DFT results

Hf4ZrCu in P4/mmm, (110) surface, 8.8 Å thick by GGA-PBEsol => electron work function 4.03 eV
ScCoGe in P-62m, (10-10) surface, 11.0 Å thick by LDA => electron work function 3.76 eV
ScAuZnAl, (110) slab, ~9 Å thick by rMS-RPBEl => electron work function 4.03 eV
Ir2Sn3 in C2/c, (100) surface, 9.9 Å thick by HSE06 => electron work function 4.27 eV
Zr4InSiC2 in P-6m2, (11-20) surface, 6.6 Å thick by GGA-PBEsol => electron work function 3.04 eV
ThPt2B2C in I4/mmm, (100) surface, 7.6 Å thick by SOGGA => electron work function 4.43 eV
δ-Pd2Al3 in P-3m1, (11-20) surface, 4.2 Å film by optPBE-vdW => electron work function 4.75 eV
YAlSi in P-62m, (10-10) surface, 18.1 Å thick by rMS-RPBEl => electron work function 2.89 eV
NbSn2S6, Sb_Sn in a sheet, 1 in every 8 substituted by r²SCAN => electron work function 6.12 eV
TaRh4Al5 in P4/mmm, (110) surface, 8.3 Å thick by GGA-PBEsol => electron work function 4.72 eV
YbNiGa in Pnma, (001) surface, 3.7 Å thick by SOGGA => electron work function 2.69 eV
BaHfAu2Ga2 in P-6m2, (11-20) surface, 8.9 Å thick by GGA-PBEsol => electron work function 3.67 eV
Mg4PtPdGe2 in P-6m2, (11-20) surface, 6.6 Å thick by GGA-PBEsol => electron work function 4.09 eV
Pt4Pd3 in Immm, (010) surface, 7.8 Å film by r²SCAN => electron work function 5.47 eV
ordered WSi1.5Ge0.5 in Amm2, (010) surface, 6.9 Å thick by GGA-PBEsol => electron work function 4.42 eV
Bi2S2Se, Br_Se in a sheet, 1 in every 7 substituted by GGA-PBEsol => electron work function 4.78 eV